Computed values

[r2SCAN+rVV10] intermetallic Co3Sn2 (R-3m), V_Sn× center (6-fold site), 30-atom cell: density of states within about 0.4 eV of the Fermi energy = 0.639 states/eV per atom, spin polarization ratio near the Fermi energy = -34.81 %, net magnetic moment of the simulation cell (spin only) = 27.04 μ_B, highest spin moment of any atom = 1.625 μ_B
[HSE] lanthanum aluminum iodide (La3Al2I2) (P-1), Si_Al center (3-fold site), 1 in 8: density of states within about 0.4 eV of the Fermi energy = 0.468 states/eV per atom
[r²SCAN] manganese niobium sulfide (MnNb2S6), V_Nb× center in a sheet, 27-atom cell (remark: not the ground state): density of states within about 0.4 eV of the Fermi energy = 0.197 states/eV per atom, spin polarization ratio near the Fermi energy = 12.74 %, net magnetic moment of the simulation cell (spin only) = 8.367 μ_B, highest spin moment of any atom = 3.143 μ_B
[r²SCAN] Sc6ZrS8 (Fm-3m), neutral N interstitial, 30-atom cell: density of states within about 0.4 eV of the Fermi energy = 0.420 states/eV per atom